Calculated properties

| Crystal | System | Method | Remark | Result |
|---|---|---|---|---|
| Ru(10-15): cyclo[C(CH2CH2)CH(O)CHCHCHCH]* → cyclo[C(CHCH2)CH(O)CHCHCHCH]* + H* | - | rev-vdW-DF2 | this method missed its lab check | activation barrier from the adsorbed reactant 0.33 eV |
| Al(Me-amd)Cl* → AlCl* + Me-amd* on the Al/Rh-terminated RhAl(110) surface | Me-amd: N,N'-dimethylacetamidinate | r2SCAN+rVV10//rev-vdW-DF2 | the same calculation in rev-vdW-DF2 missed its lab check | activation barrier from the adsorbed reactant 0.31 eV |
| H2(ads) → 2 H(ads) on Ir(111) with 9.7 preadsorbed O atoms per nm² | 1.03 nm² surface supercell | optB88-vdW//rev-vdW-DF2 | the same calculation in rev-vdW-DF2 missed its lab check on clean surfaces' barriers; the barrier may be too high, as the path starts above the reactants' lowest state; a stray imaginary mode, so a lower structure may lie near; the layer rearranges into a higher form than its reference, and a lower one may exist; the search may have missed a lower arrangement of the layer; DFT didn't follow the whole path | activation barrier from the adsorbed reactant 0.47 eV; energy of the transition state relative to the gas-phase reactant 0.37 eV |
| surface decomposition of SiF2N(CH3)2* to SiFN(CH3)2* + F* on the Si termination of NbSi2(10-12) | - | r2SCAN+rVV10//rev-vdW-DF2 | the same calculation in rev-vdW-DF2 missed its lab check | activation barrier from the adsorbed reactant 1.23 eV |
| splitting of CHOH* into CH* and OH* on the C54-TiSi2(111) surface with silicon as the outermost layer | - | RPBE//rev-vdW-DF2 | - | activation barrier from the adsorbed reactant 0.36 eV |
| the reaction MoH((CH3)3CN)2Cl* → Mo((CH3)3CN)2Cl* + H* on Mo(110) | - | RPBE//rev-vdW-DF2 | a ligand is bound by another atom than usual | activation barrier from the adsorbed reactant 0.46 eV |
| the reaction TiI3* → TiI2* + I* on Si-terminated TiSi(210) (axes b < c < a) | - | RPBE//rev-vdW-DF2 | the top lies below the separated reactants or products | activation barrier from the adsorbed reactant 0.39 eV |
| the reaction Al(CH3)2ClF* → Al(CH3)2Cl* + F* on Al/Ir-terminated IrAl(110) | - | optB88-vdW//rev-vdW-DF2 | the same calculation in rev-vdW-DF2 missed its lab check | activation barrier from the adsorbed reactant 0.95 eV |
| reaction Mo((CH3)3CN)* → Mo* + (CH3)3CN* on Mo/N-terminated β-Mo2N(001) | - | r2SCAN+rVV10//rev-vdW-DF2 | the same calculation in rev-vdW-DF2 missed its lab check; the program warned about an electronic state; the barrier may be too low, as DFT didn't follow the whole path | activation barrier from the adsorbed reactant 1.00 eV |
| reaction Ir(EtCp)(cod)* → Ir(cyclo[CCH2CH2CHCHCH2CH2CH])(EtCp)* + H* on Si-terminated IrSi(011) (axes b < a < c) | cod: 1,5-cyclooctadiene | rev-vdW-DF2 | this method missed its lab check; the barrier may be too low, as DFT didn't follow the whole path; the barrier may be far too high, as the path may not begin at the reactant's lowest pose | activation barrier from the adsorbed reactant 0.32 eV; energy of the transition state relative to the gas-phase reactant -1.06 eV |
| cyclo[C(CH2CH3)(SiI)CHCHCHCH](ad) → C2H5C5H4(ad) + SiI(ad) step on the mixed Ru/Si termination of CsCl-type RuSi(110) | - | r2SCAN+rVV10//rev-vdW-DF2 | the same calculation in rev-vdW-DF2 missed its lab check | activation barrier from the adsorbed reactant 0.72 eV |
| decomposition of adsorbed Al(acac)(CH3)2 to adsorbed Al(CH3)2 and an adsorbed acetylacetonate ligand on the Al/Co-terminated (110) surface of CoAl | acac: acetylacetonate | rev-vdW-DF2 | this method missed its lab check; the program warned about an electronic state; only an estimate, as no saddle converged | activation barrier from the adsorbed reactant 0.97 eV; energy of the transition state relative to the gas-phase reactant -1.05 eV |